According to hybrid DFT (HSE06), tetragonal sodium indium telluride (NaInTe$_2$) (I4/mcm) has an electronic part of the relative permittivity (ε$_{el}$) of 7.66, a lowest optical phonon frequency at Γ of 31 cm⁻¹ and a maximum phonon frequency ω$_{max}$ at Γ (with NAC) of 193 cm⁻¹.
At the hybrid DFT (HSE06) level, triclinic Cu$_2$ZnSiSeS$_3$ (P1) shows a computed lowest direct bandgap of 2.68 eV, a ρ of 4.30 g/cm^3 and an energy above the lowest-energy combination of other phases of 6 meV per atom.
According to hybrid DFT (HSE06), pyrochlore La$_2$Hf$_2$O$_7$ (Fd-3m) has a largest principal value of the lattice thermal conductivity tensor at room temperature (HSE06, phonon BTE) of 2.43 W/m-K.
According to Eliashberg theory (on r2SCAN's linear response, with PBEsol's spin-orbit correction), rhombohedral hafnium nitride (Hf$_5$N$_4$) (R-3m) has a ξ$_0$ (clean limit, r2SCAN + any SOC correction) of 22 nm, a λ × mean-squared phonon energy from r2SCAN (SOC correction included, if any) of 877 meV² and an ω$_{log}$ of 16.8 meV.
At the hybrid DFT (HSE06) level, ZnIn2SnN4 (I-42m) shows a computed lowest direct bandgap of 0.80 eV.
At the DFT (r2SCAN) level, rhombohedral tantalum chromium carbide (Ta$_2$Cr$_2$C$_3$) (R-3m) shows an energy width of the hyperbolic regime of 0.00 eV, a C* value in CIELAB colour space of 10, a color coordinate L* of 82.7, a redness (a*) of 1, a b* value of 10 and a lowest plasma energy ħω_p over all polarisations of 0.75 eV.
According to r2SCAN's bands fitted to HSE06's (with spin-orbit coupling), Ag2ZnSiTe3S (Cm) has a bandgap of the input band structure (HSE06 with SOC) of 0.95 eV.
At the DFT (r2SCAN) level, orthorhombic titanium niobium boride (Ti$_2$Nb$_3$B$_6$) (Cmmm) shows a magnetization M of 0.0 μB per atom.
At the ensemble Monte Carlo (on r2SCAN's valleys corrected by HSE06) level, zinc-blende GaAs (F-43m) shows a percentage fall in electron velocity from its maximum on doubling the field at 600 K of 24 %, a maximum electron drift velocity (T = 600 K) of 1.096 10⁷ cm/s, an electric field to reach 90% of the maximum electron drift velocity at 600 K of 3.0 kV/cm, a longitudinal electron mobility (∥ E, Monte Carlo, 600 K) of 4000 cm²/Vs, a field E$_p$ at the maximum of the 600 K electron velocity-field curve of 4.5 kV/cm and an average electron energy at 100 kV/cm and 600 K of 0.757 eV.
According to r2SCAN+U with the gap of HSE06, with independent particles, monoclinic LiCrGe$_2$O$_6$ (C2/c) has a film extinction coefficient at 193 nm of 0.21 and a n (film, λ = 193 nm) of 2.35.
According to r2SCAN+U, α-Sr$_2$VO$_4$ (I4/mmm) has a maximum local magnetic moment of 0.77 μB, a spontaneous magnetization of 0.00 T and an energy by which FM order is favored over the best competing order of -11 meV per magnetic atom.
At the DFT (r2SCAN) level, tetragonal yttrium gallium sulfide (Y$_4$GaS$_3$) (I4/mmm) shows an enthalpy of formation of -1.9 eV atom⁻¹.
According to r2SCAN+rVV10, orthorhombic Hf-Ta-Mo compound HfTa$_5$Mo$_6$ (Immm) has a modulus of elasticity in shear of 66 GPa and an E-modulus of 181 GPa.
According to r2SCAN+rVV10, the (010) surface of Li2SnS3 (Cc) has a surface energy of 0.5 J/m2.
At the r2SCAN+rVV10 level, tetragonal Mg-Ni-In compound MgNiIn$_4$ (I4/mcm) shows an energy width of the hyperbolic regime of 0.00 eV, a C* value in CIELAB colour space of 1, a color coordinate L* of 87, a redness (a*) of 0.00, a b* value of -1 and a lowest plasma energy ħω_p over all polarisations of 4.39 eV.
According to r2SCAN+rVV10, a (110)-oriented surface of monoclinic sodium bismuth oxide (Na$_2$Bi$_4$O$_7$) (C2/c) has a surface energy of 0.4 J/m2.